First-principles data

O vacancy binding two H atoms in amorphous In-Ga-Zn-O (In:Ga:Zn = 1:4:1), mean of the values at the individual sites
functional: HISS
remark: a learned potential made the glass; not checked against measurements
transition level (2+/0) below E_c: 0.21 eV
position of the +2/0 charge-state transition below the conduction band bottom, once each charge state has taken any downhill hop: 0.27 eV

SiF2(SH)⁻ formation by electron attachment to gas-phase SiF3(SH) with loss of a neutral fluorine atom
functional: ωB97M-V//ωB97X-D3(BJ)
remark: not checked against measurements
thermochemical onset at 0 K: 4.43 eV

the gas-phase dissociative electron attachment e⁻ + MoFCl4 → MoFCl3⁻ + Cl
functional: ωB97M-V//ωB97X-D3(BJ)
remark: not checked against measurements
thermochemical onset at 0 K: -0.84 eV

hydroxylated α-cristobalite SiO2(101) with 4.9 single silanols per nm², reaction O-Hf(C5H5)(NMe2)2* + MeOH → O-Hf(C5H5)(NMe2)(OMe)* + HNMe2 (co-reactant's ligand exchange; following O-H* + HfCp(NMe2)3 → O-Hf(C5H5)(NMe2)2* + HNMe2; the grafted Hf is bonded to one O of the surface), surface cell area 1.63 nm²
functional: r2SCAN+rVV10
Hf-O bond length of the newly formed bond in the product: 2.01 Å
H-O bond length of the newly formed bond in the product: 0.98 Å

Co at the coincidence interface of Rh(111) with Si-terminated 3C-SiC(111), one solute atom per 0.75 nm², matched at 4:3 surface cells, rotated by 30°, SiC strained by 0.7% and 0.7%
functional: DFT (r2SCAN)
remark: not checked against measurements; an idealized interface, with no sites tried inside the SiC; may not be fully relaxed; the conductor would break within itself first; includes a transfer of charge that parted faces wouldn't have
ΔE_seg (free surface) for a solute moving from a bulk Rh substitutional site onto the SiC fracture surface, negative if bound: 0.36 eV

wurtzite AlN with Hf on 6.25% of the cation sites and compensating vacancies on 2.08% of the cation sites, (0001) film at -1% biaxial strain, one quasi-random Al44Hf3N48 cell
functional: r2SCAN+rVV10
remark: this method missed its lab check
ion-clamped dielectric constant perpendicular to c: 4.38
optical dielectric constant along the c-axis: 4.59

amorphous InGaZnO4 cooled from the melt at 3 K/ps, O atom (bonded to 1 In, 2 Ga and 1 Zn; 2.74 Å from the defect) at an O vacancy holding two H (charge 0; as two H on metals; the missing O was bonded to 1 In, 1 Ga and 2 Zn; nearest metals Ga at 1.9 Å, Zn at 2.2 Å, In at 2.4 Å, Zn at 2.5 Å and Ga at 3.5 Å)
functional: DFT (r2SCAN)
remark: such values missed their lab check; a learned potential made the glass
¹⁷O C_Q: -4.09 MHz
EFG asymmetry parameter η: 0.77

gaseous BeMe⁻, anion of: methylberyllium
functional: ωB97M-V//ωB97X-D3(BJ)
multiplicity of the most stable spin state: 1

Si(100)(2×1)-F, one F atop each dimer atom, etch step F2(g) → F (on a further Si) + F (on its neighbour Si and a further Si), with the surface's Si-Si parted (the first reaction of F2 near the Ge-Si back bond of (*Si)2GeF2; once the site has reacted with 1 F2; Ge in place of the reacting Si atom), surface unit cell of 1.18 nm²
functional: RPBE//r2SCAN+rVV10
remark: not checked against measurements
adsorption energy of the unreacted molecule (negative = exothermic): 0.22 eV
reaction energy referenced to the separated reactants: -4.57 eV

m-hafnia, molybdenum interstitial (Mo_i), spin-polarized, total moment 0 μB at charge state 0 and 1 μB at charge state -1, not the lowest-energy structure but a metastable one at charge state 0
functional: HISS
remark: a lower electronic state was found; the carrier changes its orbital on the way; such barriers missed their lab check, and real ones can be far lower
Marcus barrier for conduction-band electron capture by the 0 charge state: 0.01 eV

tetragonal (P42/nmc) ZrO2 doped with Sn on 6.25% of the cation sites, plus uncompensated vacancies on 3.12% of the O sites, σ = 0, single SQS configuration, Zr30Sn2O62
functional: r2SCAN+rVV10
ECN of Sn: 4.2
average bond length of Sn: 2.192 Å
ECN of Zr: 6.5
average bond length of Zr: 2.145 Å
ECN of O: 3.3
average bond length of O: 2.148 Å

bare W(110) slab, reaction [CH2O]* + Mo(NtBu)2(NMe2)2 → NMe2* + [CH2O]Mo(NtBu)2(NMe2)* (Mo(NtBu)2(NMe2)2 = bis(tert-butylimido)bis(dimethylamido)molybdenum) at a full inhibitor layer of trimethoxy(propyl)silane (bound by Si(nPr)(OMe)3 → SiC5H13O2* + CH2O* + ½ H2; 2.0 per nm²), less one molecule per cell,, lateral cell area 1.48 nm², under 10 Pa of gas
functional: transition-state theory on optB88-vdW//r2SCAN+rVV10
remark: not checked against measurements; an unconfirmed saddle; the reference layer relaxed to a lower form; with estimated vibrations
log10 of the forward rate constant from the adsorbed state (s⁻¹) at 250 °C: 3.6

reaction NbI5(g) + SiH4(g) → Nb(SiH3)I4(g) + HI(g)
functional: ωB97M-V//ωB97X-D3(BJ)
remark: not checked against measurements
enthalpy change of the reaction at 298 K: 67.1 kJ/mol
reaction Gibbs free energy (T = 100 °C, p = 1 bar): 61.0 kJ/mol
reaction Gibbs free energy (T = 200 °C, p = 1 bar): 59.0 kJ/mol
reaction Gibbs free energy (T = 300 °C, p = 1 bar): 56.9 kJ/mol
reaction Gibbs free energy (T = 400 °C, p = 1 bar): 54.5 kJ/mol

bare Ru(0001) slab, reaction Hf(OtBu)4 → C16H35HfO4* + H* (by C-H scission; Hf(OtBu)4 = tetrakis(tert-butoxo)hafnium) at a full inhibitor layer of acetic acid (bound by AcOH → C2H3O2* + ½ H2; 7.6 per nm²), less one molecule per cell,, 1.57 nm² surface unit cell
functional: r2SCAN+rVV10
net Bader charge of the reacting Ru atom at the TS: 0.14 e
net Bader charge of the reacting C atom at the TS: -0.20 e
net Bader charge of the reacting H atom at the TS: -0.08 e

H12Si108 model of a-Si:H with 10% H, one H2O molecule, at one cell's bottleneck, in a ring of 16 Si atoms, centred 1.42 Å from the nearest atom of the undisturbed glass, closest contact H to H 1.39 Å, at the transition state
functional: r2SCAN+rVV10
remark: a learned potential made the glass; for the intact gas, which may also react with the glass; one of the path's saddles is unconfirmed, so the barrier may be too low
harmonic vibrational frequency of the guest's highest mode with the glass atoms frozen: 3600 1/cm
2nd highest guest harmonic frequency in the frozen-host approximation: 3520 1/cm
3rd highest harmonic frequency of the guest (host atoms fixed): 1540 1/cm
harmonic vibrational frequency of the guest's 4th highest mode with the glass atoms frozen: 470 1/cm
harmonic vibrational frequency of the guest's 5th highest mode with the glass atoms frozen: 370 1/cm
harmonic vibrational frequency of the guest's 6th highest mode with the glass atoms frozen: 340 1/cm

solution-phase equilibrium H2NSO3⁻ + [Co(H2O)6]²⁺ ⇌ [Co(H2NSO3)(H2O)5]⁺ + H2O (solvent: water), ligand, in any protonation state: sulfamate
functional: r2SCAN-D4/SMD//B3LYP-D4 with 12 explicit outer waters
remark: the same calculation in ωB97M-V/SMD missed its lab check; the method's mean absolute error on like measurements is 1.9 log units
binding constant expressed as log10 K at 25 °C: 3.7

water interstitial (H2O or 2 OH) in amorphous In-Ga-Zn oxide of atomic ratio In:Ga:Zn = 2:1:2, at a site beside a void where it rests at charge 0 as two hydroxyls, with O bonded to Ga at 2.10 Å, Zn at 2.19 Å, In at 2.28 Å, and O bonded to Ga at 1.92 Å, Zn at 2.20 Å, In at 2.22 Å
functional: HISS
remark: a learned potential made the glass; not checked against measurements, and a related check on crystals missed; one site in one model
total energy of the two-hydroxyl configuration minus that of the molecular configuration: 0.26 eV

isolated neutral Na–As atom pair, lowest electronic state found, classical scattering, repulsive part of the potential, vs. center-of-mass energy
functional: scalar-relativistic LDA
remark: not checked against measurements
σ_MT(E = 100 eV): 2.87 Å²
σ_MT(E = 300 eV): 1.71 Å²
σ_MT(E = 1000 eV): 0.833 Å²
σ_MT(E = 3000 eV): 0.379 Å²

Ti(CH3C(CH3)O) adsorbed on Si-terminated C54-TiSi2(111)
functional: RPBE//rev-vdW-DF2
remark: the same calculation in rev-vdW-DF2 missed its lab check
energy of formation from Ti(s), CH4(g), H2O(g) and H2(g): 1.69 eV

reaction Ni(tmeda)Cl2(g) + 2 SiH3N(CH3)2(g) → NiSi(s) + tmeda(g) + 2 CH3NCH2(g) + SiCl2(g) + 4 H2(g), tmeda: tetramethylethylenediamine
functional: rev-vdW-DF2
remark: this method missed its lab check, putting depositions too far uphill
E_elec(products) − E_elec(reactants): 2.21 eV
free energy of reaction, ΔG_r, at 200 °C and a partial pressure of 1 bar for each gas: -1.67 eV
free energy of reaction, ΔG_r, at 300 °C and a partial pressure of 1 bar for each gas: -2.35 eV
free energy of reaction, ΔG_r, at 400 °C and a partial pressure of 1 bar for each gas: -3.04 eV

shorted capacitor of wurtzite Al0.67Sc0.33N (0001) on Pt(111) and under Al(111), 8 cation planes thick, ordered alloy with zigzag chains of the rarer cation, fcc Pt and fcc Al strained to fit the film, abrupt single-domain model, at the top electrode
functional: LDA on r2SCAN+rVV10 geometries
remark: the same calculation in r2SCAN+rVV10 missed its lab check; an electrode reconstructed; includes any change in the interface's bonding
change in electron barrier height on polarisation reversal (pointing away from the electrode minus towards it): 0.11 eV

gas-phase dissociative electron attachment e⁻ + Sn(iPr)(NMe2)2 → Sn(iPr)(NMe2)⁻ + NMe2
functional: ωB97M-V//ωB97X-D3(BJ)
remark: not checked against measurements
thermochemical onset at 0 K: 0.54 eV

grain boundary diffusion of O along the Σ5 (210)[001] symmetric tilt grain boundary in fcc Rh
functional: RPBE
remark: the same calculation in r2SCAN missed its lab check
relative stability of substitutional O (energy above the lowest-energy O state there): 0.28 eV
interstitial O energy relative to the most stable O site there: 0.00 eV

α-Al2O3 in R-3c, Cr on Al's site, net spin 1 μB at charge +2 and 2 μB at charge +1
functional: DD-r2SCAN
remark: the carrier changes its orbital on the way; such barriers missed their lab check, and real ones can be far lower
classical hole capture barrier at charge +1 from the configuration coordinate diagram: 0.09 eV
Marcus barrier for valence-band hole capture by the +1 charge state: 0.09 eV